First-principles data

crystal; symmetry; case; theory; remark; result
HfNb2VN4; P3m1; neutral Hf-on-Nb antisite (site 1 of 2), 32-atom cell; r2SCAN meta-GGA; -; "mean outward shift of the defect site's first shell of neighbours 0.023 Å; largest shift of a host atom 0.027 Å"
HfNbCS; P-6m2; (11-20) surface, 6.6 Å film; r2SCAN meta-GGA; -; surface energy 2.24 J/m2
Ir3CuZn4; I4/mmm; substitutional lithium on the zinc site (LiZn), 25% Li; r2SCAN meta-GGA; -; "lattice constant a 4.184 Å; lattice constant c 11.88 Å; mean distance from the doped site to its 8 nearest neighbours 2.554 Å; change in volume per atom -2.352 %"
MnFeSi; P-62m; -; r2SCAN meta-GGA; without LO-TO splitting; top optical phonon 420 cm-1
ordered Mg0.5Zn1.5Y; P-3m1; substitutional titanium on the yttrium site (TiY) (site 3 of 3), 1 in 12; DFT (PBEsol); -; density of states within about 0.4 eV of the Fermi level 0.532 states/eV per atom
titanium(IV) selenide (TiSe2); R-3m; atomically thin sheet, 3 layers; r²SCAN+D3(BJ); doubtful; work function 5.45 eV
Ca2In8Ga; P4/mmm; neutral C interstitial, 33-atom cell, from the pure elements; mBEEF; doubtful: it includes the strain energy of another functional's geometry; defect formation energy 2.62 eV
ordered In0.5Al0.5P0.5Sb0.5(010) surface; Cc; 17.0 Å film; SCAN; -; electron affinity 3.99 eV